Calculated properties

formula & symmetry & system & theory & remark & result \\
\hline
ZnGaInO$_4$ & P2/m, #10 & Si–vacancy complex ($\mathrm{Si_{Ga}}$–$\mathrm{V_{Ga}}$), Ga and Zn ordered in rows, charge -1, spin 1/2, about C1 symmetry, nucleus: Zn with 4 O at 1.97 to 2.00 Å, 2.0 Å from the atom with the most spin & PBEsol on HSE06 geometries & this charge is never the stable one & eQV_zz/h (⁶⁷Zn) 8.36 MHz; ∫(ρ↑ − ρ↓) dV over the atom's Voronoi cell 0.018 electrons \\
ZnO & - & Zn-site Sn, charge +1, spin 1/2, about C3v symmetry, nucleus: Zn with 4 O at 1.94 to 2.05 Å, 3.29 Å from the atom with the most spin, mean of 3 alike & DFT-HSE06 & probably depends on the cell's size & eQV_zz/h (⁶⁷Zn) 17.9 MHz; asymmetry parameter η 0.37; ∫(ρ↑ − ρ↓) dV over the atom's Voronoi cell 0.010 electrons; integrated s spin density inside the atomic PAW sphere 0.004 electrons; PAW-sphere p spin population of the atom 0.001 electrons \\